Simulation summary

We ran EAM (force field) on Ni2Pt7 [Fmmm] and found that its shear modulus (Hill average) is 70.20 GPa, its Young's modulus (Hill average) is 193.3 GPa, its Poisson's ratio (Hill average) is 0.377, its longitudinal speed of sound in a polycrystal is 4.268 km/s, its transverse speed of sound in a polycrystal is 1.897 km/s and its elastic Debye temperature is 264.2 K.